{"formula": "BiSb3Te6", "sg": "R3m", "case": "+1.5% biaxial strain in the (0001) plane", "xc": "PBE+D3(BJ)", "lattice constant c [Å]": 58.94, "density [g/cm³]": 6.863, "mean distance to the nearest neighbour [Å]": 3.063, "shortest distance from Bi to its first shell of neighbours [Å]": 3.073, "longest distance from Bi to its first shell of neighbours [Å]": 3.240, "strain normal to the (0001) plane [%]": -1.655}
{"formula": "Ir5Sn7", "sg": "I4mm", "case": "-4.5% biaxial strain in the (001) plane", "xc": "GGA-PBE", "strain normal to the (001) plane [%]": 3.689}
{"formula": "Mo4Ag", "sg": "I4/mmm", "xc": "SevenNet-l3i5 (machine-learned potential)", "lowest optical phonon at the zone centre (negative if imaginary) [cm⁻¹]": 89.33}
{"formula": "MgCdSn2Sb4", "sg": "I-4", "xc": "GGA-PBEsol", "density [g/cm³]": 5.204, "mean distance to the nearest neighbour [Å]": 2.809, "lattice constant a [Å]": 6.532, "lattice constant c [Å]": 12.88, "mean distance from the Sb site to its 4 nearest neighbours [Å]": 2.815}